compound  system  theory  remark  reaction energy for dissociation at 0 K [eV]
unimolecular decomposition of isolated C₂F₅COF⁺ to F and a rearranged CF₂CF₂CFO⁺ ion  parent molecule: pentafluoropropionyl fluoride  ωB97M-V//ωB97X-D3(BJ)  not checked against measurements  2.05
gas-phase dissociation Cu(NH2)(acac)⁺ → Cu(acac)⁺ + NH2  acac: acetylacetonato  ωB97M-V//ωB97X-D3(BJ)  not checked against measurements; a ground state's spin is unsure; spin-contaminated  2.11
gas-phase dissociation ZrCpCl2⁻ → ZrCpCl⁻ + Cl  -  ωB97M-V//ωB97X-D3(BJ)  not checked against measurements; a ground state's spin is unsure  5.42
gas-phase fragmentation [GeF₂(NH₂)]⁺ → [GeF₂]⁺ + NH₂  -  ωB97M-V//ωB97X-D3(BJ)  not checked against measurements  4.33